First-principles data

Formula; Case; Functional; Remark; Core-level In 3d binding-energy shift (relative to its element's mean in the defect-free film) [eV]
amorphous InGaZnO4 of low density (5.24 g/cm³); "In atom (with a share of the trapped electrons; neighbours O at 2.06, 2.10, 2.24 and 2.60 Å; nearest metal In at 2.78 Å; 4.71 Å from the defect) at interstitial H (charge -1; as a hydroxyl; nearest metals Zn at 2.3 Å, Zn at 2.6 Å, In at 2.9 Å, In at 3.0 Å and In at 3.3 Å)"; HSE06 ΔSCF on r²SCAN geometries; "not checked against measurements; a learned potential made the glass; metals trap two of the electrons, and in HSE06 such forms are almost never as stable as charge +1; without the cell's charged background, about 0.2 eV higher per unit of positive charge"; 0.40